First-principles data

Within HSE06-D3(BJ)//r2SCAN+rVV10, the reaction O-H* + O-Ga(NMe2)2* → (O)2Ga(NMe2)* + HNMe2 (later ligand exchange; following O-H* + Ga(NMe2)3 → O-Ga(NMe2)2* + HNMe2; the grafted Ga is bonded to one O and one OH of the surface) on OH-functionalized amorphous SiO2 (4.1 groups/nm²) (1.45 nm² cell) (remark: one patch of a glass that a learned potential made; the starting surface has a lower form) is found to have a calculated gap of the thin slab with its surface states (before the step) of 4.11 eV, a highest occupied level of the slab (before the step, relative to vacuum) of -5.63 eV, a lowest unoccupied level of the slab (before the step, relative to vacuum) of -1.53 eV, a calculated gap of the thin slab with its surface states (at the transition state) of 5.42 eV, a calculated gap of the thin slab with its surface states (after the step, with any gaseous product gone) of 5.03 eV and a highest occupied level of the slab (after the step, with any gaseous product gone, relative to vacuum) of -7.00 eV.